Calculations on Ti_ad on free-standing ML 2H-MoSe2 with rev-vdW-DF2 yield a charge state with the lowest formation energy at midgap EF of 0.00 e.
With RPBE, we obtain for a regular Ge-O bond near the interface of GeO2 on Ge(001) (1.4 Å into the amorphous GeO2 from interface 1, total charge 0, reaction: Ge-O + HF → Ge-F + H-O) (remark: one path at one site in one model; may include a change elsewhere in the stack; the bonds that change differ from those named; more than one step, with one saddle converged; the reactants have a lower arrangement; not checked against measurements) an activation energy of the forward reaction of 0.56 eV.